Computed values

Ti-doped 3C-SiC (F-43m) with 3.12% of the C sites substituted (1.5×10²¹ cm⁻³), neutral dopant in a 3m configuration, repeated periodically, cell clamped at the dopant-free r2SCAN lattice, SO coupling ignored by TASK on r²SCAN geometries (remark: not checked against measurements) → computed centroid of the lowest in-gap impurity band above the VBM 1.27 eV, computed bottom of the lowest-lying impurity band within the bandgap, relative to the VBM 1.08 eV, computed lowest in-gap IB top above the VBM 1.42 eV, filling of the lowest impurity band in the gap 100 %, Ti contribution to the lowest impurity band within the band gap 45 %, weight on Ti neighbor sites of the lowest-lying impurity band in the gap 22 %